Simulation summary

ordered Cd0.2Zn0.8Te0.1S0.5Se0.4 (Pm, no. 6) / PBE (remark: doubtful: it includes the strain energy of another functional's geometry) / energy of mixing ΔE_mix (reference states: CdZn4S3Se2 and CdZn4Te3Se2, both in space group Cm): 1.814 meV atom⁻¹